the Bethe-Salpeter equation for an X-ray absorption spectrum (on r²SCAN's bands) gives AgMg2AlS4 in Pmn21 (element: S) (remark: at one of S's 3 sites) a cross-section at the first peak of the S K edge by the Bethe-Salpeter equation of 0.28 Mb.

the Bethe-Salpeter equation for an X-ray absorption spectrum (on r²SCAN's bands) predicts that monoclinic SiS$_2$ in P2$_1$/c, No. 14 (remark: at one of S's 2 sites) has a cross-section at the first peak of the S K edge by the Bethe-Salpeter equation of 0.29 Mb.

the Bethe-Salpeter equation for an X-ray absorption spectrum (on r²SCAN's bands) gives monoclinic Cu₂HgSnSeS₃ in Cm, #8 (element: S) a cross-section at the first peak of the S K edge by the Bethe-Salpeter equation of 0.25 Mb.

the Bethe-Salpeter equation for an X-ray absorption spectrum (on r²SCAN's bands) gives monoclinic RbHS$_3$ in P2$_1$, No. 4 (remark: at one of S's 3 sites) a cross-section at the first peak of the S K edge by the Bethe-Salpeter equation of 0.35 Mb.

the Bethe-Salpeter equation for an X-ray absorption spectrum (on r²SCAN's bands) gives rhombohedral Cu$_3$TaTe$_3$S in R3m, No. 160 a cross-section at the first peak of the S K edge by the Bethe-Salpeter equation of 0.32 Mb.

the Bethe-Salpeter equation for an X-ray absorption spectrum (on r²SCAN's bands) gives hexagonal Y$_3$CuSiS$_7$ in P6$_3$, No. 173 (element: S, site: S3) (remark: at one of S's 3 sites) a cross-section at the first peak of the S K edge by the Bethe-Salpeter equation of 0.22 Mb.

the Bethe-Salpeter equation for an X-ray absorption spectrum (on r²SCAN's bands) predicts that monoclinic Ho$_4$MgS$_7$ in Cm, No. 8 (remark: at one of S's 7 sites) has a cross-section at the first peak of the S K edge by the Bethe-Salpeter equation of 0.18 Mb.

the Bethe-Salpeter equation for an X-ray absorption spectrum (on r²SCAN's bands) predicts that CuHg2BS4 in I-42m has a cross-section at the first peak of the S K edge by the Bethe-Salpeter equation of 0.24 Mb.

the Bethe-Salpeter equation for an X-ray absorption spectrum (on r²SCAN's bands) gives CsTmS2 in R-3m a cross-section at the first peak of the S K edge by the Bethe-Salpeter equation of 0.21 Mb.